Calculated properties

Task: estimate the r2SCAN meta-GGA result for IrPt₂ (space group P3̄m1, No. 164).
Answer: bare conduction-electron plasma energy Ep 7.81 eV, minimum principal-axis bare plasma energy ħω_p,min 7.52 eV, −ε′/ε″ (633 nm) 1.1, solar absorptance αs (opaque) 18 %, visible light transmission (VLT) through a 10 nm film 15 % and hyperbolic window width 0.00 eV

Task: estimate the r2SCAN meta-GGA result for SrMg2Zn2 (space group C2/m).
Answer: bare conduction-electron plasma energy Ep 5.27 eV, minimum principal-axis bare plasma energy ħω_p,min 4.35 eV, lowest plasmon energy 10.20 eV, −ε′/ε″ (633 nm) 0.61, solar absorptance αs (opaque) 30 % and visible light transmission (VLT) through a 10 nm film 32 %

Q: What does r2SCAN+rVV10 give for Ba2PtSb3 (space group Fmmm)?
A: The bare conduction-electron plasma energy Ep is 2.66 eV, the minimum principal-axis bare plasma energy ħω_p,min is 1.20 eV, the lowest plasmon energy is 10.93 eV, the solar absorptance αs (opaque) is 56 %, the visible light transmission (VLT) through a 10 nm film is 29 % and the hyperbolic window width is 0.00 eV.

Task: estimate the r2SCAN meta-GGA result for Ti₄Pd₄Au (space group I4/mmm, No. 139).
Answer: bare conduction-electron plasma energy Ep 2.79 eV, minimum principal-axis bare plasma energy ħω_p,min 2.70 eV, lowest plasmon energy 10.58 eV, solar absorptance αs (opaque) 42 %, visible light transmission (VLT) through a 10 nm film 17 % and hyperbolic window width 0.00 eV